| formula | symmetry | system | functional | formation enthalpy [eV] |
|---|---|---|---|---|
| Cs2TlMnCl6 | Fm-3m, No. 225 | neutral Mn vacancy (V(Mn)), pure-element reservoirs, 40-atom supercell | r2SCAN+rVV10 | 3.48 |